DFT results

Within rev-vdW-DF2, atomic Al adsorbed on Al-terminated RuAl(100) precovered with 14.9 Al per nm² (slab area 1.07 × 10⁻¹⁴ cm² per cell) (remark: the layer is metastable) is found to have a nearest-neighbour distance from adsorbate Al to surface Al of 2.71 Å.
Within rev-vdW-DF2, Al(N(CH3)2)(dmap) adsorbed on Al-terminated NiAl(100) (dmap: 1-dimethylamino-2-propoxide) is found to have a nearest-neighbour distance from adsorbate Al to surface Al of 2.60 Å, a shortest O–Al bond length between adsorbate and surface of 1.90 Å, a shortest N–Al bond length between adsorbate and surface of 2.06 Å, a maximum C-C bond length within the adsorbate of 1.53 Å, an adsorbate Al–O bond length of 1.91 Å and an adsorbate C–O bond length of 1.45 Å.
Al(CH3)2 adsorbed on Al/Co-terminated CoAl(110) precovered with 14.3 Al per nm² (0.91 nm² cell) was studied in rev-vdW-DF2 (remark: an adsorbed state may be short-lived), where its nearest-neighbour distance from adsorbate Al to surface Al equals 2.75 Å, its adsorbate Al–C bond length equals 1.98 Å and its adsorbate C–H bond length equals 1.10 Å.
Al(CH3CH(CH2)CH3)2(N(CH3)2) adsorbed on Al-terminated D023-ZrAl3(110) was studied in rev-vdW-DF2 (remark: some starts fell apart, so it may be short-lived), where its nearest-neighbour distance from adsorbate Al to surface Al equals 2.87 Å, its shortest Al–Zr bond length between adsorbate and surface equals 3.43 Å, its shortest N–Al bond length between adsorbate and surface equals 1.99 Å, its r$_{max}$(Al–C), adsorbate-internal bonds equals 2.02 Å, its maximum C-C bond length within the adsorbate equals 1.54 Å and its adsorbate Al–N bond length equals 2.01 Å.